Computed values

Crystal, Space group, Case, Theory, Remark, Surface energy [J/m^2]
Pd₂Nb(010) slab, Immm, 9.8 Å thick layer, HSE03, doubtful: it includes the strain energy of another functional's geometry, 2.4